## Ge1 Sb1 Te3 (R3m)
r²SCAN+rVV10 results
lowest Γ-point phonon frequency excluding acoustic modes (imaginary reported as negative): 40.51 cm⁻¹

## Rh1 V1 Zr2 (P4/mmm), constrained to the Ta<sub>2</sub>VRh lattice
PET-OMat-S (machine-learned potential) results
lowest Γ-point phonon frequency excluding acoustic modes (imaginary reported as negative): 125.6 cm⁻¹

## C1 Ge1 Pb2 (R3m)
PET-OMAD-S (machine-learned potential) results
lowest Γ-point phonon frequency excluding acoustic modes (imaginary reported as negative): 31.32 cm⁻¹

## Cd5 Se4 Te1 (R3m)
DFT-r2SCAN results
lowest Γ-point phonon frequency excluding acoustic modes (imaginary reported as negative): 22.07 cm⁻¹

## 1T-MnO<sub>2</sub> (P-3m1)
rVV10 results
lowest Γ-point phonon frequency excluding acoustic modes (imaginary reported as negative): 395.4 cm⁻¹

## As1 F6 Na1 Rb2 (Fm-3m)
r²SCAN+D3(BJ)-ATM results
lowest Γ-point phonon frequency excluding acoustic modes (imaginary reported as negative): 59.18 cm⁻¹
ε<sub>∞</sub> (isotropic average): 2.342
isotropically averaged refractive index n(λ → ∞): 1.530
extraordinary minus ordinary refractive index: 0.000

## BeZnSeTe (R3m)
DFT-r2SCAN results
lowest Γ-point phonon frequency excluding acoustic modes (imaginary reported as negative): 38.45 cm⁻¹

## Al2 Ga1 In1 Sb4 (P-4m2)
PET-OMAD-S (machine-learned potential) results
lowest Γ-point phonon frequency excluding acoustic modes (imaginary reported as negative): 42.18 cm⁻¹

## Er1 Ir4 Sr1 (F-43m)
DFT-r2SCAN results
lowest Γ-point phonon frequency excluding acoustic modes (imaginary reported as negative): 57.41 cm⁻¹

## In1 Ti1 Zn1 Zr1 (P4mm)
PET-OMat-S (machine-learned potential) results
lowest Γ-point phonon frequency excluding acoustic modes (imaginary reported as negative): 94.80 cm⁻¹

## Ba1 Mg1 O8 S2 (R-3), (10-10) biaxial strain, ε = +1.2%
DFT-r2SCAN results
lowest Γ-point phonon frequency excluding acoustic modes (imaginary reported as negative): 89.84 cm⁻¹
ε<sub>∞</sub> (isotropic average): 2.614
isotropically averaged refractive index n(λ → ∞): 1.617

## Cu1 Nb1 O6 V1 (P1)
DFT-PBEsol results
lowest Γ-point phonon frequency excluding acoustic modes (imaginary reported as negative): 94.63 cm⁻¹

## Ca2V2O7 (P-1), +3% uniaxial strain along [010], other dimensions held
DFT-r2SCAN results
lowest Γ-point phonon frequency excluding acoustic modes (imaginary reported as negative): 68.90 cm⁻¹
ε<sub>∞</sub> (isotropic average): 3.717
isotropically averaged refractive index n(λ → ∞): 1.928

## CoGaGe (F-43m)
DFT-HSE06 results
lowest Γ-point phonon frequency excluding acoustic modes (imaginary reported as negative): 185.4 cm⁻¹

## ScIn3GaN5 (R3m)
DFT-HSE06 results
lowest Γ-point phonon frequency excluding acoustic modes (imaginary reported as negative): 53.89 cm⁻¹

## HfRhP (P-62m)
DFT-PBEsol results
lowest Γ-point phonon frequency excluding acoustic modes (imaginary reported as negative): 93.35 cm⁻¹

## Ge1 Si4 (I-4m2), at 1 GPa
GFN1-xTB (tight binding) results
lowest Γ-point phonon frequency excluding acoustic modes (imaginary reported as negative): 73.43 cm⁻¹

## Ba1 O6 Sb1 Sc1 Sr1 (Cm)
DFT-r2SCAN results
lowest Γ-point phonon frequency excluding acoustic modes (imaginary reported as negative): 23.43 cm⁻¹
ε<sub>∞</sub> (isotropic average): 4.045
isotropically averaged refractive index n(λ → ∞): 2.011

## Ge2 Hf1 (P6<sub>2</sub>22), constrained to the TaGe<sub>2</sub> lattice
DFT-r2SCAN results
lowest Γ-point phonon frequency excluding acoustic modes (imaginary reported as negative): 90.80 cm⁻¹

## La1 Sc2 Si3 (P4/mmm)
DFT-PBEsol results
lowest Γ-point phonon frequency excluding acoustic modes (imaginary reported as negative): 46.17 cm⁻¹

## Bi2 Pb3 S6 (R-3m), constrained to the Pb<sub>3</sub>Bi<sub>2</sub>Se<sub>6</sub> lattice
r²SCAN+rVV10 results
lowest Γ-point phonon frequency excluding acoustic modes (imaginary reported as negative): 14.74 cm⁻¹

## K3 O1 Rb3 Se2 (Fmm2)
DFT-r2SCAN results
lowest Γ-point phonon frequency excluding acoustic modes (imaginary reported as negative): -28.65 cm⁻¹
ε<sub>∞</sub> (isotropic average): 3.703
isotropically averaged refractive index n(λ → ∞): 1.924

## Ag1 Ni5 (P4/mmm)
DFT-r2SCAN results
lowest Γ-point phonon frequency excluding acoustic modes (imaginary reported as negative): 85.52 cm⁻¹

## Ba2SrCaO4 (P2/m)
r²SCAN+D3(BJ) results
lowest Γ-point phonon frequency excluding acoustic modes (imaginary reported as negative): 66.15 cm⁻¹
ε<sub>∞</sub> (isotropic average): 3.797
isotropically averaged refractive index n(λ → ∞): 1.948